DFT results

compound & space group & functional & DFT-RPBE adsorption energy E_ads of H [eV] & DFT-RPBE CH3 adsorption energy [eV] & RPBE adsorption energy of H relative to that of CH3 [eV] \\
\hline
tetragonal As2 Mg1 Ni4(211) slab & P42/mnm, #136 & RPBE & -0.46 & 0.80 & -1.26 \\
orthorhombic P1 Pr3 Pt2(010) slab & Cmmm, #65 & RPBE & -0.34 & 0.77 & -1.11 \\